Simulation summary

LAK on r2SCAN geometries run on InGaZnO4 in a low-density amorphous state at 5.53 g/cm³, Ga atom (bonded to 4 O; 3.92 Å from the defect) at an O vacancy holding one H (charge -1; as H on metal; the missing O was bonded to 1 In, 1 Ga and 2 Zn; nearest metals Ga at 1.9 Å, Zn at 2.0 Å, In at 2.2 Å, Zn at 2.7 Å and Ga at 3.5 Å) (remark: such values missed their lab check; a learned potential made the glass; it may ionize in a larger cell; metals trap two of the electrons, and in HSE06 such forms are almost never as stable as charge +1) finished: C_Q (e²qQ/h) of ⁷¹Ga = 10.9 MHz